DFT results

Q: What does DD-PBE0 give for H interstitial in 3:1:2 (In:Ga:Zn) amorphous In-Ga-Zn oxide (model 6 (168 atoms/cell)) (remark: a learned potential made the glass; the activation energy is too high, to judge by measurements; the highest saddle's energy is only estimated; corrected for the glass's own relaxation)?
A: The long-range E<sub>m</sub> from the lowest-energy site in the +1 charge state is 1.12 eV.

Task: estimate the DFT-HSE06 result for the point defect V<sub>Ga</sub> in CuAu-I ordered In<sub>0.5</sub>Ga<sub>0.5</sub>As [#115] (atomically ordered alloy, global-minimum geometry for each charge state q) (remark: not checked against measurements).
Answer: minimum principal component of the elastic dipole tensor, charge state -2, Fermi level at the valence band maximum (positive for expansion) -7.7 eV, elastic dipole tensor, middle principal component, q = -2, E<sub>F</sub> at VBM, positive if the defect expands the lattice -4.7 eV and elastic dipole tensor, max. principal value (q = -2, E<sub>F</sub> at VBM, > 0 for expansion) -1.8 eV

Q: What does PBEsol + Boltzmann transport give for beta′-ZnCu (remark: the same calculation in r2SCAN missed its lab check)?
A: The phonon-limited electron mean free path at 295 K, calculated as ρλ divided by the phonon-limited resistivity is 16.9 nm and the current-weighted average mean free path of electrons at 295 K is 17.8 nm.

Q: What does PBE0-D3(BJ) on r2SCAN+rVV10 geometries give for the reaction Hf-O + H2O → Hf-OH + H-O of one molecule with one Hf-O bond in amorphous HfSiO4 (at one 1.98 Å bond picked as typical, with the attacked Hf bonded to 6 O, and the leaving O to 1 Si and 1 Hf at an angle of 134° to the bond) (remark: barely checked against measurements; a learned potential made the glass; other bonds change too; probably about 0.2 eV too low, to judge by coupled cluster on molecules; the search is unsure in glasses with a metal; includes the molecule's move from another atom, where it may react more easily; the attacked bond doesn't fully break)?
A: The ΔE‡ relative to the molecule's lowest minimum beside the bond is 1.72 eV.